Simulation summary

With PBE, we obtain for Pt4YSi2 (P4_2/mnm, no. 136) a formation energy ΔEcp relative to the most competing phases of 28 meV per atom.
Calculations on Fe4Cu2Tl4O9 (C2, no. 5) with r2SCAN yield a formation energy ΔEcp relative to the most competing phases of 25 meV per atom.
Calculations on As2Se3 (P-3m1, no. 164) with r2SCAN+rVV10 yield a formation energy ΔEcp relative to the most competing phases of 39 meV per atom.
Calculations on CoLiSeCl (P4/nmm, no. 129) with r2SCAN+rVV10 yield a formation energy ΔEcp relative to the most competing phases of 91 meV per atom and a DOS at EF of 0.35 per eV per atom.
Calculations on AuYSi (P-6m2, no. 187) with r2SCAN yield a formation energy ΔEcp relative to the most competing phases of 8 meV per atom and a DOS at EF of 0.49 per eV per atom.
Calculations on Cr5Cu2Se8 (R-3m, no. 166) with r2SCAN+rVV10 yield a formation energy ΔEcp relative to the most competing phases of 30 meV per atom and a DOS at EF of 0.19 per eV per atom.
Calculations on NiTeO4 (I4_1md, no. 109) with r2SCAN+U yield a formation energy ΔEcp relative to the most competing phases of 35 meV per atom.
With r2SCAN, we obtain for Cd3Li6As4 (R3m, no. 160) a formation energy ΔEcp relative to the most competing phases of 20 meV per atom.
Calculations on NbLi4RbO5 (P-1, no. 2) with r2SCAN yield a formation energy ΔEcp relative to the most competing phases of -9 meV per atom.
Calculations on TaU2C3 (R-3m, no. 166) with r2SCAN yield a formation energy ΔEcp relative to the most competing phases of 4 meV per atom and a DOS at EF of 0.86 per eV per atom.
With r2SCAN, we obtain for anti-La2O3-type Mg3Sb2 a formation energy ΔEcp relative to the most competing phases of 21 meV per atom.
With r2SCAN+rVV10, we obtain for Ag2K3Te2Cl (R-3m, no. 166) a formation energy ΔEcp relative to the most competing phases of 10 meV per atom.
With r2SCAN, we obtain for Ni7Li2 (P-31m, no. 162) a formation energy ΔEcp relative to the most competing phases of 44 meV per atom.
Calculations on Na3BS3 (R32) with PBE yield a formation energy ΔEcp relative to the most competing phases of 29 meV per atom.
Calculations on FeOsO4 (Pnc2) with r2SCAN+U yield a formation energy ΔEcp relative to the most competing phases of 10 meV per atom.
With r2SCAN, we obtain for TcTa2N2 (I4/mmm, no. 139) a formation energy ΔEcp relative to the most competing phases of -6 meV per atom and a DOS at EF of 0.11 per eV per atom.
With r2SCAN0, we obtain for YLuCl6 (R3, no. 146) a formation energy ΔEcp relative to the most competing phases of 1 meV per atom.
With r2SCAN+rVV10, we obtain for BiCaLi (P-62m, no. 189) a formation energy ΔEcp relative to the most competing phases of 6 meV per atom.
With r2SCAN, we obtain for CuAgF5 (P-1, no. 2) a formation energy ΔEcp relative to the most competing phases of -6 meV per atom.
Calculations on CuNiO2 (I41/amd) with r2SCAN yield a formation energy ΔEcp relative to the most competing phases of 29 meV per atom.
With r2SCAN+rVV10, we obtain for CuNiS6 (P2/m) a formation energy ΔEcp relative to the most competing phases of 51 meV per atom.
Calculations on RbSiON (Iba2, no. 45) with r2SCAN yield a formation energy ΔEcp relative to the most competing phases of 10 meV per atom.
Calculations on TiCoAs2O6 (I-42d, no. 122) with r2SCAN+U yield a formation energy ΔEcp relative to the most competing phases of 33 meV per atom.
Calculations on Li4KBr5 (P2_1, no. 4) with r2SCAN+rVV10 yield a formation energy ΔEcp relative to the most competing phases of 40 meV per atom.
With r2SCAN+U, we obtain for K14Co8O23 (Cm) a formation energy ΔEcp relative to the most competing phases of 46 meV per atom.
With r2SCAN, we obtain for K2NiP2 (Cmcm) a formation energy ΔEcp relative to the most competing phases of -37 meV per atom.
With r2SCAN, we obtain for TiCaSrO4 (Cmcm, no. 63) a formation energy ΔEcp relative to the most competing phases of 73 meV per atom.